Calculated properties

Compound & Case & Theory & Remark & Result \\
\hline
hydroxylated m-HfO2(-111) slab with 2.3 singly coordinated and 2.3 bridge-bonded OH groups per nm² of surface & C atom (in C6H14O2Ti; bonded to 3 H and C; 3.6 Å above the adsorbate-free surface's top heavy atom; one of 2 alike) of the adsorbed product of the step O-H* + O-Ti(OiPr)3* → (O)2Ti(OiPr)2* + iPrOH (earlier: Ti(OiPr)4 binds at O-H and loses OiPr as iPrOH), coverage 0.76 per nm² & r²SCAN+rVV10 & the product may have lower forms & bond length d(C-H) 1.09 Å; length of the C–C bond 1.52 Å \\
Si0.5Ge0.5(100)-(2×1), with one H on each dimer atom & C atom (in C4H12NSi; bonded to 3 H and C; one of 2 alike) of the adsorbed product of the step Si-H* + SiH2(NEt2)2 → Si-SiH2(NEt2)* + HNEt2, coverage 0.82 per nm² & r²SCAN+rVV10 & one random arrangement of the alloy; the product may have lower forms & bond length d(C-H) 1.09 Å; length of the C–C bond 1.52 Å; height z (z = 0 at the top heavy atom of the adsorbate-free surface) 3.7 Å \\
Cu(100) (clean surface) & C atom (in C2H5Zn; bonded to 2 H, C and Zn) of the adsorbed product of the step ZnEt2 → ZnEt* + Et*, coverage 0.99 per nm² & r²SCAN+rVV10 & the product may have lower forms & bond length d(C-H) 1.09 Å; length of the C–C bond 1.53 Å; bond length d(C-Zn) 1.97 Å; height z (z = 0 at the top heavy atom of the adsorbate-free surface) 3.7 Å \\
pristine surface of amorphous Al2O3 & C atom (bonded to 3 H and Si; one of 3 alike) of intact adsorbed SiMe3(NMe2), coverage 0.90 per nm² & r²SCAN+rVV10 & one small patch, and a learned potential made the glass; at best metastable, as a reacted form is lower & bond length d(C-H) 1.09 Å; bond length d(C-Si) 1.86 Å; height z (z = 0 at the top heavy atom of the adsorbate-free surface) 2.5 Å \\
Ge(100)-(2×1), with one H on each dimer atom & C atom (in C9H17N2Zr; bonded to 3 H and N; one of 4 alike) of the adsorbed product of the step Ge-H* + ZrCp(NMe2)3 → Ge-Zr(C5H5)(NMe2)2* + HNMe2, coverage 0.78 per nm² & r²SCAN+rVV10 & the product may have lower forms & bond length d(C-H) 1.10 Å; bond length d(C-N) 1.45 Å; height z (z = 0 at the top heavy atom of the adsorbate-free surface) 3.5 Å \\
low-cristobalite SiO2 (101) facet terminated by single silanols at 4.9/nm² & C atom (in C12H31GaN3; bonded to 3 H and C; C-C 1.51 Å) of reacted Ga(NEt2)3 (turned into C12H31GaN3 (with H from the slab, on O)), coverage 0.61 per nm² & r²SCAN+rVV10 & other products may be lower & bond length d(C-H) 1.09 Å; height z (z = 0 at the top heavy atom of the adsorbate-free surface) 4.2 Å \\
ZrO2(-111) (monoclinic, hydroxylated, bridging OH at 4.5 nm⁻²) & C atom (bonded to 3 H and C) of intact adsorbed Si(nPr)(OMe)3, coverage 0.75 per nm² & r²SCAN+rVV10 & a bond of the surface opens & bond length d(C-H) 1.09 Å; length of the C–C bond 1.52 Å; height z (z = 0 at the top heavy atom of the adsorbate-free surface) 4.6 Å \\
bare β-Si3N4(0001) & C atom (in C4H10AlO; bonded to 3 H and C; one of 2 alike) of the adsorbed product of the step AlMe2(OiPr) → AlMe(OiPr)* + Me*, coverage 0.67 per nm² & r²SCAN+rVV10 & the surface is metastable, as it has a lower form; the product may have lower forms & bond length d(C-H) 1.09 Å; length of the C–C bond 1.51 Å; height z (z = 0 at the top heavy atom of the adsorbate-free surface) 3.2 Å \\